crystal & symmetry & case & functional & result \\
\hline
PbGe$_3$C$_2$ & No. 156 & (11-20) biaxial strain, ε$_∥$ = -2.25%, ε$_⊥$ = 0 & PBEsol & average DOS within approximately ±0.2 eV of the Fermi level 0.146 states/eV per atom; strain energy E$_s$ 12.95 meV/atom; half-trace of the in-plane stress tensor (compression negative) -5.411 GPa \\
Cr$_2$Ir$_3$Cu & No. 123 & - & rMGGAC & average DOS within approximately ±0.2 eV of the Fermi level 0.893 states/eV per atom \\
SrRu$_2$Se$_6$ & No. 162 & - & AM05 & average DOS within approximately ±0.2 eV of the Fermi level 0.369 states/eV per atom \\
Y$_2$PdCu$_3$Ga$_4$ & No. 115 & - & LDA & average DOS within approximately ±0.2 eV of the Fermi level 0.502 states/eV per atom \\